[ωB97X-D3(BJ)] gaseous ClO3F⁺, doublet, cation of: fluorotrioxochlorine: Hirshfeld charge on the Cl atom = 0.78 e, least positive Hirshfeld charge on one O atom = 0.01 e, most positive Hirshfeld charge on one O atom = 0.13 e, Hirshfeld charge on the F atom = 0.08 e, Hirshfeld spin population on the Cl atom = -0.01, lowest Hirshfeld spin population on one O atom = 0.14
[PBEsol + Landauer transport] Σ33 (441)[1-10] symmetric tilt grain boundary in fcc Ag (remark: the same calculation in r2SCAN missed its lab check; a lower structure may exist; may depend on the cell's size): specific resistance = 0.217 fΩ m², mean electron reflection probability = 16.3 %, Landauer conductance per area = 0.7502 ×10¹⁵ S/m²
[optB88-vdW//rev-vdW-DF2] Co(CO)4(ads) on CoAl(110) with Al/Co termination (remark: the same calculation in rev-vdW-DF2 missed its lab check on binding energies; some starts fell apart, so it may be short-lived): harmonic free energy of adsorption at 10 Pa (200 °C) = -2.32 eV, harmonic free energy of adsorption at 10 Pa (300 °C) = -2.02 eV, harmonic free energy of adsorption at 10 Pa (400 °C) = -1.73 eV
[transition-state theory on ωB97M-V//r²SCAN+rVV10] methylated amorphous SiO2 (a model of SiOCH), with 2.8 Si-CH3 and 1.4 OH per nm², reaction OH* + CF3C2H4SH → C3H4F3S* + H2O, 1.45 nm² cell, gas at 10 Pa (remark: r2SCAN+rVV10 missed its lab check on sticking probabilities; one patch of a glass that a learned potential made; the slab may have a lower form): log10 of the net rate per site in s⁻¹, ignoring competing reactions (150 °C) = -14.8, log10 of the net rate per site in s⁻¹, ignoring competing reactions (250 °C) = -12.2, log10 of the net rate per site in s⁻¹, ignoring competing reactions (350 °C) = -10.5, log10 of the net rate per site in s⁻¹, ignoring competing reactions (450 °C) = -9.2
[B2GP-PLYP-D3(BJ)//ωB97X-D3(BJ)] the gas-phase dissociative ionization e⁻ + NbH5 → NbH4 + H⁺ + 2 e⁻ (remark: not checked against measurements): thermochemical threshold energy at 0 K = 15.87 eV
[HSE06-D3(BJ)//r²SCAN+rVV10 with a ωB97M-V cluster correction] otherwise H-covered Si(001) with a (2×1) reconstruction, reaction Cl* + H* → HCl(g) (recombinative desorption) at the two atoms of one dimer (Si-Cl and Sn-H), slab model with a 2.36 nm² lateral cell (remark: not checked against measurements): reaction energy (to the separated products) = 2.42 eV, reaction energy (to the adsorbed products, before desorption) = 2.06 eV, desorption energy of the gaseous product = 0.36 eV
[HSE06-D3(BJ)//r²SCAN+rVV10] LaF3(0001), reaction La(acnac)* + 2 F* → La vacancy + LaF2(acnac)(g) (acnac = 4-iminopent-2-en-2-olate) at a top La atom (originally bonded to 9 F), periodic surface cell, 1.33 nm² in area (remark: not checked against measurements): desorption energy of the etch product = 5.70 eV
[r2SCAN meta-GGA] Lu2Au (space group Pnma, no. 62), r2SCAN cell and atomic positions, with c > a > b: ballistic conductance per area (across the (001) plane) = 0.205 ×10¹⁵ S/m², ballistic conductance per area (across the (100) plane) = 0.179 ×10¹⁵ S/m², ballistic conductance per area (across the (010) plane) = 0.262 ×10¹⁵ S/m², ballistic conductance per area (across the (110) plane) = 0.247 ×10¹⁵ S/m², ballistic conductance per area (across the (101) plane) = 0.195 ×10¹⁵ S/m², ballistic conductance per area (across the (011) plane) = 0.255 ×10¹⁵ S/m²
[PBE0-D3(BJ)] gaseous Cu(allyl)2: dipole moment = 0.44 D, HOMO energy = -4.68 eV, theoretical HOMO-LUMO gap = 2.59 eV, zero-point energy = 361.5 kJ/mol, standard entropy at 298 K = 406 J/(mol K), harmonic wavenumber of the strongest infrared band = 1537 cm-1
[r2SCAN meta-GGA] C (space group Fd-3m, no. 227), substitutional indium dopant (remark: this charge state isn't settled): Bader charge of the In atom (defect charge +2) = 1.41 e
[rev-vdW-DF2 on r²SCAN+rVV10 geometries] one Ta adatom on free-standing monolayer 1H-MoS2 with a 21.8° pentagon/heptagon tilt grain boundary (Mo-Mo bonded) (remark: the same calculation in r2SCAN+rVV10 missed its lab check): binding energy (at its deepest site, against the free atom, positive if bound) = 7.42 eV, energy relative to the free atom (at the transition state for passing through) = -6.36 eV, energy relative to an adatom on the pristine sheet (at its deepest site) = -4.25 eV, energy relative to an adatom on the pristine sheet (at the transition state for passing through) = -3.19 eV
[DLPNO-CCSD(T)/CBS//B3LYP-D4 plus ωB97M-V/SMD solvation with no outer waters] aqueous ligand substitution [Ge(OH)4] + C3H6O3 → [Ge(C3H4O3)(OH)2(H2O)] + H2O, ligand, in any protonation state: L-lactate (remark: not checked against measurements, and ωB97M-V/SMD's mean absolute error on binding constants is 8.1 log units): log10 of the equilibrium constant at 25 °C = -1.6
[optB88-vdW//r²SCAN+rVV10] native copper oxide modeled as Cu2O(100) with 5.6 bridging OH nm⁻², reaction C6H11O* + H* → C6H12O at a full inhibitor layer of 3-hexyne (bound by hexyne + H* → C6H11*; 2.8 per nm²), 1.43 nm² of surface per supercell (remark: r2SCAN+rVV10 missed its lab check on layers' densities and losses): activation barrier = 1.44 eV, reaction energy (to the adsorbed products) = 1.42 eV, reaction energy (to the separated products) = 2.96 eV, desorption energy of the gaseous product = 1.55 eV
[HSE06 hybrid DFT] cubic SrTiO3, molybdenum atom occupying a titanium lattice site: distance from the Mo atom to its nearest neighbour, O (charge -1) = 2.02 Å, displacement of the Mo atom from the lattice site (charge -1) = 0.00 Å
[PBEsol on r²SCAN geometries] Si_W in a-W2C, site-averaged (remark: not checked against measurements; a learned potential made the glass; only 2 sites gave a value; sites were chosen for an easy hop of the host's atom): binding energy to a neighbouring W vacancy (positive if they attract) = -0.85 eV, barrier to hop into a neighbouring W vacancy = 0.58 eV, activation energy of the vacancy hop relative to W's own (barrier difference less binding) = 0.79 eV
[RPBE//rev-vdW-DF2] reaction Ru(dmpd)2* + H* → Ru(dmpd)* + Hdmpd* on Ru(0001) precovered with 5.0 H per nm², 1.59 nm² cell, Hdmpd: 2,4-dimethyl-1,3-pentadiene, dmpd: 2,4-dimethylpentadienyl (remark: the search may have missed a lower arrangement of the layer; the barrier may be too low, as DFT didn't follow the whole path; DFT didn't follow the whole path): activation barrier from the separately adsorbed reactants = 1.54 eV